{"compound": "WGe2", "space_group": "I4/mmm", "system": "(110) surface, 11.7 Å film", "method": "DFT-LDA", "remark": "doubtful: it includes the strain energy of another functional's geometry", "surface energy [J/m²]": 2.03}